First-principles data

Cd4HgS5 (Imm2); DFT-r2SCAN; enthalpy of formation -0.7 eV per atom